| Compound | Symmetry | Case | experiment | Functional | Result |
|---|---|---|---|---|---|
| wurtzite BeO | P6₃mc | [11̄00], [112̄0] shear strain component = +2.25% | unstrained BeO (wurtzite, P63mc): band gap = 10.59 eV | PBE0-1/3 | calculated lowest direct bandgap 11.20 eV |
| Cd₄MgZnSe₅Te | Cm | - | - | PET-OMat-S (machine-learned potential) | ΔH_f -0.68 eV atom⁻¹ |